{"compound": "CrSO4F", "space_group": "No. 15", "method": "PBE+U", "volume [A^3/atom]": 12.2}
{"compound": "strontium hafnium selenide", "space_group": "No. 99", "method": "DFT-PBEsol", "calculated direct band gap [eV]": 0.948}